First-principles data

α-As2Te3 in C2/m, Sc on As's site, on the 4i site with 6 Te neighbours at a mean 2.87 Å / r2SCAN+rVV10 (remark: this charge state isn't settled) / closest scandium–tellurium distance, charge state 0: 2.84 Å / Sc displacement from the ideal lattice site, charge state 0: 0.11 Å